Relaxed structures from a DFT study of Ge at the Σ9 (114)[1-10] symmetric tilt grain boundary in fcc Rh

They can include metastable forms and reference structures, such as a clean host or a free molecule. Learned potentials proposed many of the starting structures, and made any amorphous part.

A slab (1 Ge and 216 Rh atoms, net moment 4.2 μB), relaxed in r2SCAN with the first 32 atoms held:
217
Lattice="10.7498 0 0 5.3749 11.4019 0 0 0 37.09" pbc="T T F"
Rh 3.36 7.096 17.914
Rh 6.048 7.096 17.914
Rh 8.735 7.096 17.914
Rh 11.423 7.096 17.914
Rh 2.017 0.627 18.522
Rh 4.704 0.627 18.522
Rh 7.391 0.627 18.522
Rh 10.079 0.627 18.522
Rh 4.704 5.004 19.015
Rh 7.391 5.004 19.015
Rh 10.079 5.004 19.015
Rh 12.767 5.004 19.015
Rh 4.704 8.548 19.587
Rh 7.391 8.548 19.587
Rh 10.079 8.548 19.587
Rh 12.767 8.548 19.587
Rh 3.36 2.859 19.709
Rh 6.048 2.859 19.709
Rh 8.735 2.859 19.709
Rh 11.423 2.859 19.709
Rh 6.048 10.693 20.263
Rh 8.735 10.693 20.263
Rh 11.423 10.693 20.263
Rh 14.11 10.693 20.263
Rh 3.36 6.315 20.772
Rh 6.048 6.315 20.772
Rh 8.735 6.315 20.772
Rh 11.423 6.315 20.772
Rh 2.017 1.376 21.355
Rh 4.704 1.376 21.355
Rh 7.391 1.376 21.355
Rh 10.079 1.376 21.355
Rh 3.361 5.947 6.5
Rh 6.048 5.947 6.5
Rh 8.736 5.947 6.5
Rh 11.423 5.947 6.5
Rh 3.36 3.239 7.384
Rh 6.048 3.239 7.384
Rh 8.735 3.239 7.384
Rh 11.423 3.239 7.384
Rh 4.704 7.886 7.697
Rh 7.391 7.886 7.697
Rh 10.079 7.886 7.697
Rh 12.766 7.886 7.697
Rh 2.017 0.884 7.956
Rh 4.704 0.884 7.956
Rh 7.392 0.884 7.956
Rh 10.079 0.884 7.956
Rh 4.705 5.326 8.583
Rh 7.392 5.326 8.583
Rh 10.079 5.326 8.583
Rh 12.767 5.326 8.583
Rh 6.048 9.923 8.886
Rh 8.736 9.923 8.886
Rh 11.423 9.923 8.886
Rh 14.111 9.923 8.886
Rh 2.017 2.855 9.574
Rh 4.705 2.855 9.574
Rh 7.392 2.855 9.574
Rh 10.079 2.855 9.574
Rh 6.048 7.318 9.899
Rh 8.736 7.318 9.899
Rh 11.423 7.318 9.899
Rh 14.111 7.318 9.899
Rh 2.017 0.31 10.417
Rh 4.705 0.31 10.417
Rh 7.392 0.31 10.416
Rh 10.079 0.31 10.417
Rh 3.361 4.776 10.811
Rh 6.048 4.776 10.811
Rh 8.736 4.776 10.811
Rh 11.423 4.776 10.811
Rh 4.705 9.212 11.216
Rh 7.393 9.212 11.217
Rh 10.08 9.212 11.217
Rh 12.767 9.212 11.217
Rh 3.361 2.223 11.753
Rh 6.048 2.223 11.753
Rh 8.736 2.223 11.753
Rh 11.423 2.223 11.753
Rh 4.704 6.691 12.12
Rh 7.392 6.691 12.119
Rh 10.079 6.691 12.12
Rh 12.767 6.691 12.12
Rh 6.048 11.081 12.633
Rh 8.736 11.081 12.633
Rh 11.423 11.081 12.633
Rh 14.11 11.081 12.633
Rh 2.017 4.149 13.041
Rh 4.705 4.149 13.041
Rh 7.392 4.149 13.041
Rh 10.079 4.149 13.041
Rh 6.048 8.592 13.503
Rh 8.736 8.592 13.503
Rh 11.423 8.592 13.503
Rh 14.111 8.592 13.503
Rh 2.017 1.558 13.976
Rh 4.704 1.558 13.976
Rh 7.392 1.558 13.976
Rh 10.079 1.558 13.976
Rh 3.36 6.081 14.352
Rh 6.048 6.081 14.352
Rh 8.735 6.081 14.352
Rh 11.422 6.081 14.352
Rh 7.392 10.46 14.944
Rh 10.08 10.46 14.944
Rh 12.767 10.46 14.944
Rh 15.455 10.46 14.944
Rh 3.361 3.476 15.217
Rh 6.048 3.476 15.218
Rh 8.736 3.476 15.218
Rh 11.423 3.476 15.217
Rh 4.704 7.988 15.782
Rh 7.391 7.988 15.782
Rh 10.079 7.988 15.783
Rh 12.766 7.988 15.783
Rh 0.673 0.943 16.234
Rh 3.36 0.943 16.234
Rh 6.048 0.943 16.233
Rh 8.736 0.943 16.234
Rh 4.704 5.369 16.479
Rh 7.391 5.368 16.479
Rh 10.079 5.368 16.479
Rh 12.766 5.368 16.479
Rh 2.017 2.934 17.415
Rh 4.705 2.934 17.415
Rh 7.392 2.934 17.414
Rh 10.079 2.934 17.415
Rh 6.047 9.836 17.381
Rh 8.735 9.837 17.381
Rh 11.422 9.837 17.382
Rh 14.11 9.837 17.382
Rh 2.015 4.139 21.923
Rh 4.702 4.136 21.913
Rh 7.391 4.14 21.923
Rh 10.079 4.137 21.914
Rh 6.047 8.63 21.876
Rh 8.736 8.63 21.876
Rh 11.423 8.629 21.876
Rh 14.109 8.629 21.877
Rh 6.047 11.063 22.809
Rh 8.734 11.063 22.809
Rh 11.422 11.061 22.809
Rh 14.109 11.062 22.809
Rh 4.703 6.651 23.066
Rh 7.391 6.653 23.065
Rh 10.08 6.651 23.067
Rh 12.766 6.65 23.068
Rh 3.357 2.277 23.476
Rh 6.045 2.272 23.475
Rh 8.738 2.272 23.476
Rh 11.425 2.277 23.476
Rh 4.703 9.171 24.078
Rh 7.391 9.174 24.077
Rh 10.078 9.17 24.078
Rh 12.766 9.17 24.079
Rh 3.362 4.752 24.344
Rh 6.052 4.75 24.333
Rh 8.73 4.75 24.334
Rh 11.421 4.751 24.344
Rh 2.016 0.367 24.935
Rh 4.704 0.36 24.937
Rh 7.391 0.358 24.938
Rh 10.078 0.36 24.937
Rh 6.049 7.274 25.337
Rh 8.733 7.274 25.337
Rh 11.424 7.271 25.347
Rh 14.108 7.271 25.347
Rh 7.391 2.871 25.75
Rh 2.017 2.875 25.764
Rh 4.708 2.872 25.751
Rh 10.074 2.872 25.751
Rh 6.048 9.843 26.275
Rh 8.734 9.843 26.275
Rh 11.421 9.839 26.283
Rh 14.11 9.839 26.283
Rh 4.716 5.368 26.595
Rh 7.391 5.373 26.618
Rh 10.065 5.368 26.596
Rh 12.766 5.371 26.616
Rh 0.675 0.968 27.149
Rh 3.357 0.968 27.149
Rh 6.047 0.956 27.148
Rh 8.735 0.956 27.149
Rh 4.701 7.891 27.573
Rh 7.39 7.889 27.573
Rh 10.079 7.891 27.573
Rh 12.765 7.892 27.58
Rh 3.354 3.477 28.003
Rh 6.042 3.465 27.98
Rh 8.739 3.465 27.98
Rh 11.427 3.476 28.003
Rh 7.391 10.464 28.477
Rh 10.074 10.47 28.475
Rh 12.766 10.452 28.491
Rh 15.458 10.47 28.475
Rh 3.409 6.014 28.892
Rh 6.058 6.035 28.916
Rh 8.724 6.034 28.916
Rh 11.373 6.015 28.892
Rh 2.017 1.635 29.426
Rh 4.703 1.625 29.425
Rh 7.392 1.618 29.424
Rh 10.08 1.625 29.425
Rh 6.054 8.574 29.729
Rh 8.729 8.574 29.729
Rh 11.408 8.558 29.785
Rh 14.123 8.558 29.784
Rh 4.736 4.127 30.116
Rh 7.391 4.13 30.098
Rh 10.047 4.127 30.117
Rh 2.016 4.186 30.176
Rh 6.047 11.114 30.592
Rh 8.736 11.113 30.593
Rh 11.416 11.124 30.599
Rh 14.115 11.124 30.599
Ge 12.767 6.71 30.817

A slab (1 Ge and 215 Rh atoms, net moment 4.2 μB), relaxed in r2SCAN with the first 32 atoms held:
216
Lattice="10.7498 0 0 5.3749 11.4019 0 0 0 37.09" pbc="T T F"
Rh 3.36 7.096 17.914
Rh 6.048 7.096 17.914
Rh 8.735 7.096 17.914
Rh 11.423 7.096 17.914
Rh 2.017 0.627 18.522
Rh 4.704 0.627 18.522
Rh 7.391 0.627 18.522
Rh 10.079 0.627 18.522
Rh 4.704 5.004 19.015
Rh 7.391 5.004 19.015
Rh 10.079 5.004 19.015
Rh 12.767 5.004 19.015
Rh 4.704 8.548 19.587
Rh 7.391 8.548 19.587
Rh 10.079 8.548 19.587
Rh 12.767 8.548 19.587
Rh 3.36 2.859 19.709
Rh 6.048 2.859 19.709
Rh 8.735 2.859 19.709
Rh 11.423 2.859 19.709
Rh 6.048 10.693 20.263
Rh 8.735 10.693 20.263
Rh 11.423 10.693 20.263
Rh 14.11 10.693 20.263
Rh 3.36 6.315 20.772
Rh 6.048 6.315 20.772
Rh 8.735 6.315 20.772
Rh 11.423 6.315 20.772
Rh 2.017 1.376 21.355
Rh 4.704 1.376 21.355
Rh 7.391 1.376 21.355
Rh 10.079 1.376 21.355
Rh 3.361 5.947 6.498
Rh 6.048 5.947 6.498
Rh 8.736 5.947 6.498
Rh 11.423 5.947 6.498
Rh 3.36 3.238 7.383
Rh 6.048 3.238 7.382
Rh 8.735 3.238 7.383
Rh 11.423 3.238 7.383
Rh 4.704 7.885 7.695
Rh 7.391 7.885 7.695
Rh 10.079 7.885 7.695
Rh 12.766 7.885 7.695
Rh 2.017 0.884 7.955
Rh 4.704 0.884 7.955
Rh 7.392 0.884 7.955
Rh 10.079 0.884 7.955
Rh 4.705 5.326 8.581
Rh 7.392 5.326 8.581
Rh 10.08 5.326 8.581
Rh 12.767 5.326 8.581
Rh 6.048 9.923 8.884
Rh 8.736 9.922 8.884
Rh 11.423 9.922 8.885
Rh 14.111 9.923 8.884
Rh 2.017 2.854 9.572
Rh 4.705 2.854 9.572
Rh 7.392 2.854 9.572
Rh 10.079 2.854 9.572
Rh 6.049 7.318 9.897
Rh 8.736 7.318 9.897
Rh 11.423 7.318 9.897
Rh 14.111 7.318 9.897
Rh 2.017 0.31 10.415
Rh 4.705 0.31 10.415
Rh 7.392 0.31 10.415
Rh 10.079 0.31 10.415
Rh 3.361 4.776 10.81
Rh 6.048 4.776 10.81
Rh 8.736 4.776 10.81
Rh 11.423 4.776 10.81
Rh 4.705 9.211 11.215
Rh 7.393 9.211 11.215
Rh 10.08 9.211 11.215
Rh 12.767 9.211 11.215
Rh 3.361 2.223 11.752
Rh 6.048 2.223 11.752
Rh 8.736 2.223 11.752
Rh 11.423 2.223 11.752
Rh 4.705 6.69 12.118
Rh 7.392 6.69 12.118
Rh 10.079 6.691 12.118
Rh 12.767 6.691 12.118
Rh 6.048 11.081 12.631
Rh 8.736 11.081 12.632
Rh 11.423 11.081 12.632
Rh 14.11 11.081 12.632
Rh 2.017 4.149 13.04
Rh 4.705 4.149 13.04
Rh 7.392 4.149 13.04
Rh 10.08 4.149 13.04
Rh 6.048 8.592 13.502
Rh 8.736 8.592 13.502
Rh 11.423 8.592 13.502
Rh 14.111 8.592 13.502
Rh 2.017 1.558 13.974
Rh 4.704 1.558 13.974
Rh 7.392 1.558 13.975
Rh 10.079 1.558 13.975
Rh 3.36 6.081 14.351
Rh 6.047 6.08 14.351
Rh 8.735 6.081 14.351
Rh 11.422 6.08 14.351
Rh 7.392 10.46 14.943
Rh 10.08 10.46 14.943
Rh 12.767 10.46 14.944
Rh 15.455 10.46 14.943
Rh 3.361 3.476 15.217
Rh 6.048 3.476 15.217
Rh 8.736 3.476 15.217
Rh 11.423 3.476 15.217
Rh 4.704 7.988 15.781
Rh 7.391 7.988 15.781
Rh 10.079 7.988 15.782
Rh 12.767 7.988 15.782
Rh 0.673 0.943 16.233
Rh 3.361 0.943 16.233
Rh 6.048 0.944 16.233
Rh 8.735 0.943 16.233
Rh 4.704 5.368 16.478
Rh 7.392 5.368 16.478
Rh 10.079 5.369 16.479
Rh 12.766 5.369 16.479
Rh 2.017 2.934 17.414
Rh 4.704 2.935 17.415
Rh 7.392 2.935 17.414
Rh 10.079 2.934 17.414
Rh 6.047 9.836 17.38
Rh 8.734 9.838 17.379
Rh 11.422 9.837 17.378
Rh 14.11 9.837 17.38
Rh 2.016 4.14 21.918
Rh 4.704 4.138 21.917
Rh 7.391 4.138 21.919
Rh 10.078 4.14 21.918
Rh 6.047 8.628 21.884
Rh 8.732 8.629 21.876
Rh 11.423 8.628 21.876
Rh 14.113 8.628 21.877
Rh 6.048 11.062 22.809
Rh 8.734 11.061 22.808
Rh 11.422 11.061 22.807
Rh 14.111 11.061 22.808
Rh 4.702 6.647 23.066
Rh 7.393 6.647 23.067
Rh 10.081 6.649 23.07
Rh 12.763 6.65 23.07
Rh 3.359 2.276 23.475
Rh 6.048 2.278 23.473
Rh 8.736 2.276 23.475
Rh 11.423 2.28 23.474
Rh 4.7 9.171 24.082
Rh 7.395 9.171 24.082
Rh 10.081 9.168 24.077
Rh 12.764 9.168 24.077
Rh 3.361 4.751 24.344
Rh 6.048 4.753 24.349
Rh 8.735 4.75 24.344
Rh 11.423 4.756 24.352
Rh 2.013 0.369 24.937
Rh 4.703 0.362 24.933
Rh 7.392 0.361 24.934
Rh 10.082 0.368 24.937
Rh 6.048 7.269 25.34
Rh 8.74 7.266 25.343
Rh 14.105 7.267 25.344
Rh 11.423 7.273 25.357
Rh 2.013 2.871 25.755
Rh 4.702 2.873 25.755
Rh 7.393 2.874 25.755
Rh 10.082 2.871 25.755
Rh 6.048 9.841 26.273
Rh 8.724 9.84 26.255
Rh 11.422 9.849 26.274
Rh 14.121 9.84 26.255
Rh 4.704 5.375 26.623
Rh 7.391 5.374 26.623
Rh 10.076 5.367 26.63
Rh 12.769 5.367 26.63
Rh 6.048 0.956 27.147
Rh 8.732 0.955 27.15
Rh 0.673 0.956 27.164
Rh 3.363 0.954 27.15
Rh 4.702 7.891 27.563
Rh 7.392 7.891 27.562
Rh 10.083 7.897 27.581
Rh 12.76 7.897 27.581
Rh 3.356 3.472 27.979
Rh 6.047 3.463 27.989
Rh 8.739 3.473 27.98
Rh 11.422 3.465 27.994
Rh 7.404 10.461 28.478
Rh 10.079 10.455 28.488
Rh 12.766 10.455 28.488
Rh 15.441 10.461 28.478
Rh 3.359 6.043 28.922
Rh 6.048 6.037 28.913
Rh 8.738 6.042 28.921
Rh 11.423 6.022 28.919
Rh 2.033 1.62 29.434
Rh 4.712 1.633 29.408
Rh 7.385 1.632 29.407
Rh 10.065 1.62 29.435
Rh 6.048 8.57 29.719
Rh 8.717 8.553 29.719
Rh 11.423 8.56 29.749
Rh 14.128 8.554 29.719
Rh 2.023 4.142 30.105
Rh 10.073 4.142 30.105
Rh 4.706 4.158 30.105
Rh 7.39 4.158 30.106
Rh 6.048 11.111 30.591
Rh 8.734 11.098 30.613
Ge 11.423 11.149 30.566
Rh 14.111 11.098 30.613

A slab (1 Ge and 216 Rh atoms, net moment 1.6 μB), relaxed in r2SCAN with the first 32 atoms held:
217
Lattice="10.7498 0 0 5.3749 11.4019 0 0 0 37.09" pbc="T T F"
Rh 3.36 7.096 17.914
Rh 6.048 7.096 17.914
Rh 8.735 7.096 17.914
Rh 11.423 7.096 17.914
Rh 2.017 0.627 18.522
Rh 4.704 0.627 18.522
Rh 7.391 0.627 18.522
Rh 10.079 0.627 18.522
Rh 4.704 5.004 19.015
Rh 7.391 5.004 19.015
Rh 10.079 5.004 19.015
Rh 12.767 5.004 19.015
Rh 4.704 8.548 19.587
Rh 7.391 8.548 19.587
Rh 10.079 8.548 19.587
Rh 12.767 8.548 19.587
Rh 3.36 2.859 19.709
Rh 6.048 2.859 19.709
Rh 8.735 2.859 19.709
Rh 11.423 2.859 19.709
Rh 6.048 10.693 20.263
Rh 8.735 10.693 20.263
Rh 11.423 10.693 20.263
Rh 14.11 10.693 20.263
Rh 3.36 6.315 20.772
Rh 6.048 6.315 20.772
Rh 8.735 6.315 20.772
Rh 11.423 6.315 20.772
Rh 2.017 1.376 21.355
Rh 4.704 1.376 21.355
Rh 7.391 1.376 21.355
Rh 10.079 1.376 21.355
Ge 2.017 4.17 5.554
Rh 3.401 5.953 6.458
Rh 6.053 5.985 6.506
Rh 8.731 5.985 6.506
Rh 11.382 5.953 6.458
Rh 3.393 3.206 7.323
Rh 11.391 3.205 7.323
Rh 6.058 3.229 7.388
Rh 8.726 3.228 7.389
Rh 4.716 7.931 7.711
Rh 7.391 7.897 7.702
Rh 10.066 7.931 7.712
Rh 12.766 7.883 7.683
Rh 2.017 0.842 7.969
Rh 4.709 0.874 7.96
Rh 7.392 0.865 7.969
Rh 10.075 0.873 7.96
Rh 4.713 5.331 8.582
Rh 7.392 5.319 8.577
Rh 10.071 5.331 8.582
Rh 12.767 5.316 8.565
Rh 6.05 9.938 8.894
Rh 8.735 9.939 8.894
Rh 11.425 9.926 8.888
Rh 14.109 9.925 8.889
Rh 2.017 2.841 9.549
Rh 4.702 2.857 9.577
Rh 7.392 2.854 9.574
Rh 10.082 2.857 9.578
Rh 6.047 7.318 9.898
Rh 8.738 7.318 9.898
Rh 11.426 7.317 9.884
Rh 14.108 7.317 9.884
Rh 2.017 0.306 10.426
Rh 4.707 0.314 10.426
Rh 7.392 0.314 10.43
Rh 10.077 0.314 10.426
Rh 3.357 4.771 10.794
Rh 6.049 4.774 10.813
Rh 8.735 4.774 10.813
Rh 11.427 4.771 10.794
Rh 4.703 9.21 11.219
Rh 7.393 9.207 11.223
Rh 10.082 9.21 11.219
Rh 12.767 9.21 11.218
Rh 3.361 2.226 11.751
Rh 6.051 2.224 11.761
Rh 8.732 2.223 11.761
Rh 11.423 2.226 11.751
Rh 4.701 6.689 12.115
Rh 7.392 6.69 12.117
Rh 10.082 6.689 12.115
Rh 12.767 6.688 12.112
Rh 6.048 11.08 12.637
Rh 8.735 11.08 12.637
Rh 11.422 11.078 12.637
Rh 14.111 11.078 12.637
Rh 2.017 4.151 13.036
Rh 4.703 4.152 13.038
Rh 7.392 4.155 13.04
Rh 10.081 4.152 13.038
Rh 6.047 8.591 13.504
Rh 8.737 8.591 13.504
Rh 11.424 8.59 13.504
Rh 14.109 8.59 13.504
Rh 2.017 1.558 13.976
Rh 4.7 1.559 13.975
Rh 7.391 1.56 13.972
Rh 10.083 1.559 13.975
Rh 3.359 6.081 14.35
Rh 11.423 6.081 14.35
Rh 6.046 6.081 14.35
Rh 8.737 6.081 14.35
Rh 7.392 10.459 14.946
Rh 10.08 10.459 14.947
Rh 12.767 10.46 14.947
Rh 15.454 10.458 14.947
Rh 3.36 3.477 15.215
Rh 6.048 3.477 15.217
Rh 8.736 3.477 15.218
Rh 11.423 3.477 15.215
Rh 4.704 7.987 15.783
Rh 7.391 7.988 15.783
Rh 10.079 7.988 15.783
Rh 12.766 7.989 15.783
Rh 0.672 0.944 16.235
Rh 3.361 0.944 16.235
Rh 6.048 0.945 16.231
Rh 8.735 0.945 16.231
Rh 4.703 5.369 16.477
Rh 7.391 5.37 16.477
Rh 10.079 5.369 16.477
Rh 12.766 5.369 16.478
Rh 2.017 2.935 17.415
Rh 4.703 2.935 17.415
Rh 7.392 2.936 17.414
Rh 10.08 2.935 17.415
Rh 6.047 9.837 17.382
Rh 8.735 9.837 17.383
Rh 11.422 9.838 17.382
Rh 14.11 9.838 17.383
Rh 2.016 4.139 21.918
Rh 4.703 4.139 21.919
Rh 7.391 4.139 21.918
Rh 10.078 4.139 21.919
Rh 6.048 8.629 21.876
Rh 8.735 8.629 21.876
Rh 11.423 8.629 21.876
Rh 14.11 8.629 21.876
Rh 6.047 11.062 22.809
Rh 8.735 11.062 22.809
Rh 11.422 11.062 22.809
Rh 14.109 11.062 22.809
Rh 4.704 6.648 23.067
Rh 7.391 6.648 23.067
Rh 10.079 6.648 23.067
Rh 12.766 6.648 23.067
Rh 3.36 2.279 23.474
Rh 6.047 2.279 23.474
Rh 8.735 2.279 23.474
Rh 11.422 2.279 23.474
Rh 4.704 9.17 24.077
Rh 7.391 9.169 24.077
Rh 10.079 9.169 24.077
Rh 12.766 9.17 24.077
Rh 3.361 4.753 24.351
Rh 6.048 4.753 24.35
Rh 8.735 4.753 24.35
Rh 11.423 4.753 24.35
Rh 2.016 0.363 24.935
Rh 4.704 0.363 24.935
Rh 7.391 0.363 24.935
Rh 10.079 0.363 24.935
Rh 6.048 7.27 25.341
Rh 8.735 7.27 25.341
Rh 11.422 7.27 25.341
Rh 14.11 7.27 25.341
Rh 2.016 2.875 25.753
Rh 4.704 2.875 25.753
Rh 7.391 2.875 25.753
Rh 10.079 2.875 25.753
Rh 6.047 9.843 26.273
Rh 8.735 9.843 26.273
Rh 11.422 9.843 26.273
Rh 14.11 9.843 26.273
Rh 4.704 5.375 26.63
Rh 7.391 5.375 26.63
Rh 10.078 5.375 26.63
Rh 12.766 5.375 26.63
Rh 0.673 0.959 27.148
Rh 3.36 0.959 27.148
Rh 6.048 0.959 27.148
Rh 8.735 0.959 27.148
Rh 4.703 7.888 27.569
Rh 7.39 7.888 27.569
Rh 10.078 7.888 27.569
Rh 12.765 7.888 27.569
Rh 3.36 3.464 27.984
Rh 6.047 3.464 27.984
Rh 8.735 3.464 27.984
Rh 11.422 3.464 27.984
Rh 7.392 10.46 28.474
Rh 10.079 10.46 28.474
Rh 12.767 10.46 28.474
Rh 15.454 10.46 28.474
Rh 3.36 6.038 28.925
Rh 6.048 6.038 28.925
Rh 8.735 6.038 28.925
Rh 11.423 6.038 28.925
Rh 2.017 1.624 29.428
Rh 4.705 1.624 29.427
Rh 7.392 1.624 29.427
Rh 10.079 1.624 29.427
Rh 6.048 8.569 29.725
Rh 8.736 8.569 29.725
Rh 11.423 8.569 29.725
Rh 14.11 8.568 29.725
Rh 2.017 4.142 30.102
Rh 4.704 4.142 30.102
Rh 7.391 4.142 30.102
Rh 10.079 4.142 30.102
Rh 6.048 11.108 30.59
Rh 8.735 11.108 30.59
Rh 11.423 11.108 30.59
Rh 14.11 11.108 30.59

A slab (1 Ge and 216 Rh atoms, net moment 3.1 μB), relaxed in r2SCAN with the first 32 atoms held:
217
Lattice="10.7498 0 0 5.3749 11.4019 0 0 0 37.09" pbc="T T F"
Rh 3.36 7.096 17.914
Rh 6.048 7.096 17.914
Rh 8.735 7.096 17.914
Rh 11.423 7.096 17.914
Rh 2.017 0.627 18.522
Rh 4.704 0.627 18.522
Rh 7.391 0.627 18.522
Rh 10.079 0.627 18.522
Rh 4.704 5.004 19.015
Rh 7.391 5.004 19.015
Rh 10.079 5.004 19.015
Rh 12.767 5.004 19.015
Rh 4.704 8.548 19.587
Rh 7.391 8.548 19.587
Rh 10.079 8.548 19.587
Rh 12.767 8.548 19.587
Rh 3.36 2.859 19.709
Rh 6.048 2.859 19.709
Rh 8.735 2.859 19.709
Rh 11.423 2.859 19.709
Rh 6.048 10.693 20.263
Rh 8.735 10.693 20.263
Rh 11.423 10.693 20.263
Rh 14.11 10.693 20.263
Rh 3.36 6.315 20.772
Rh 6.048 6.315 20.772
Rh 8.735 6.315 20.772
Rh 11.423 6.315 20.772
Rh 2.017 1.376 21.355
Rh 4.704 1.376 21.355
Rh 7.391 1.376 21.355
Rh 10.079 1.376 21.355
Rh 3.367 5.913 6.496
Rh 6.054 5.913 6.497
Rh 8.73 5.913 6.497
Rh 11.416 5.912 6.495
Ge 12.765 10.141 6.815
Rh 3.359 3.246 7.384
Rh 6.05 3.225 7.384
Rh 8.735 3.226 7.384
Rh 11.425 3.247 7.384
Rh 12.766 7.878 7.596
Rh 4.728 7.86 7.674
Rh 7.391 7.871 7.689
Rh 10.055 7.86 7.674
Rh 7.394 0.929 7.833
Rh 2.018 0.885 7.948
Rh 4.676 0.907 7.942
Rh 10.11 0.907 7.942
Rh 4.702 5.326 8.589
Rh 7.392 5.321 8.591
Rh 10.082 5.326 8.589
Rh 12.767 5.308 8.588
Rh 6.051 9.906 8.898
Rh 8.732 9.906 8.898
Rh 11.392 9.937 8.889
Rh 14.141 9.936 8.889
Rh 2.017 2.839 9.582
Rh 4.703 2.858 9.578
Rh 7.392 2.872 9.593
Rh 10.081 2.858 9.578
Rh 6.042 7.321 9.893
Rh 8.742 7.321 9.893
Rh 11.431 7.323 9.883
Rh 14.102 7.323 9.884
Rh 2.017 0.314 10.412
Rh 4.704 0.305 10.403
Rh 7.392 0.333 10.399
Rh 10.079 0.305 10.403
Rh 3.358 4.777 10.811
Rh 6.043 4.787 10.819
Rh 8.741 4.786 10.819
Rh 11.426 4.777 10.812
Rh 4.714 9.201 11.237
Rh 7.392 9.211 11.217
Rh 10.071 9.201 11.238
Rh 12.767 9.215 11.2
Rh 6.05 2.22 11.749
Rh 8.733 2.22 11.75
Rh 3.362 2.222 11.757
Rh 11.422 2.223 11.757
Rh 4.705 6.689 12.119
Rh 7.392 6.692 12.12
Rh 10.078 6.689 12.119
Rh 12.766 6.698 12.11
Rh 6.048 11.081 12.63
Rh 8.735 11.081 12.63
Rh 11.425 11.079 12.624
Rh 14.108 11.079 12.625
Rh 4.703 4.147 13.042
Rh 7.392 4.148 13.041
Rh 10.081 4.147 13.042
Rh 2.017 4.154 13.041
Rh 6.052 8.592 13.513
Rh 8.732 8.592 13.513
Rh 11.423 8.594 13.502
Rh 14.11 8.593 13.502
Rh 2.017 1.558 13.976
Rh 4.703 1.557 13.976
Rh 7.391 1.557 13.974
Rh 10.079 1.557 13.976
Rh 6.045 6.078 14.35
Rh 8.737 6.078 14.35
Rh 3.357 6.083 14.35
Rh 11.424 6.083 14.35
Rh 7.392 10.462 14.943
Rh 10.082 10.461 14.937
Rh 12.767 10.46 14.944
Rh 15.453 10.461 14.938
Rh 3.36 3.477 15.217
Rh 6.048 3.475 15.218
Rh 8.736 3.475 15.218
Rh 11.423 3.476 15.217
Rh 4.702 7.99 15.784
Rh 7.391 7.988 15.78
Rh 10.081 7.99 15.784
Rh 12.766 7.989 15.781
Rh 0.673 0.943 16.234
Rh 3.361 0.943 16.234
Rh 6.048 0.943 16.234
Rh 8.735 0.943 16.234
Rh 4.703 5.369 16.478
Rh 7.391 5.369 16.476
Rh 10.079 5.369 16.478
Rh 12.766 5.369 16.478
Rh 2.017 2.934 17.415
Rh 4.705 2.935 17.415
Rh 7.392 2.935 17.414
Rh 10.079 2.935 17.416
Rh 6.047 9.838 17.382
Rh 8.735 9.837 17.383
Rh 11.423 9.837 17.38
Rh 14.109 9.837 17.381
Rh 2.016 4.139 21.918
Rh 4.703 4.139 21.918
Rh 7.391 4.139 21.917
Rh 10.078 4.139 21.918
Rh 6.048 8.629 21.876
Rh 8.735 8.629 21.876
Rh 11.423 8.629 21.876
Rh 14.11 8.629 21.876
Rh 6.047 11.062 22.809
Rh 8.735 11.062 22.809
Rh 11.422 11.061 22.809
Rh 14.109 11.062 22.809
Rh 4.704 6.648 23.067
Rh 7.391 6.648 23.067
Rh 10.079 6.648 23.067
Rh 12.766 6.648 23.067
Rh 3.36 2.279 23.474
Rh 6.047 2.279 23.474
Rh 8.735 2.279 23.473
Rh 11.422 2.279 23.474
Rh 4.704 9.17 24.077
Rh 7.391 9.17 24.077
Rh 10.079 9.17 24.077
Rh 12.766 9.17 24.077
Rh 3.361 4.753 24.35
Rh 6.048 4.753 24.35
Rh 8.735 4.753 24.35
Rh 11.423 4.753 24.35
Rh 2.016 0.363 24.935
Rh 4.704 0.363 24.935
Rh 7.391 0.363 24.935
Rh 10.079 0.363 24.935
Rh 6.048 7.27 25.341
Rh 8.735 7.27 25.341
Rh 11.422 7.27 25.341
Rh 14.11 7.27 25.34
Rh 2.016 2.875 25.753
Rh 4.704 2.875 25.753
Rh 7.391 2.875 25.753
Rh 10.079 2.875 25.753
Rh 6.047 9.843 26.273
Rh 8.735 9.843 26.273
Rh 11.422 9.843 26.273
Rh 14.11 9.843 26.273
Rh 4.704 5.375 26.63
Rh 7.391 5.375 26.63
Rh 10.078 5.375 26.63
Rh 12.766 5.375 26.63
Rh 0.673 0.959 27.148
Rh 3.36 0.959 27.148
Rh 6.048 0.959 27.148
Rh 8.735 0.959 27.148
Rh 4.703 7.888 27.569
Rh 7.39 7.888 27.569
Rh 10.078 7.888 27.569
Rh 12.765 7.888 27.569
Rh 3.36 3.464 27.984
Rh 6.047 3.464 27.984
Rh 8.735 3.464 27.984
Rh 11.422 3.464 27.984
Rh 7.392 10.46 28.474
Rh 10.079 10.46 28.474
Rh 12.767 10.46 28.474
Rh 15.454 10.46 28.474
Rh 3.36 6.038 28.925
Rh 6.048 6.038 28.925
Rh 8.735 6.038 28.925
Rh 11.423 6.038 28.925
Rh 2.017 1.624 29.427
Rh 4.705 1.624 29.427
Rh 7.392 1.624 29.427
Rh 10.079 1.624 29.427
Rh 6.048 8.569 29.725
Rh 8.736 8.569 29.725
Rh 11.423 8.569 29.725
Rh 14.11 8.569 29.725
Rh 2.017 4.142 30.102
Rh 4.704 4.142 30.102
Rh 7.391 4.142 30.102
Rh 10.079 4.142 30.102
Rh 6.048 11.108 30.59
Rh 8.735 11.108 30.59
Rh 11.423 11.108 30.59
Rh 14.11 11.108 30.59
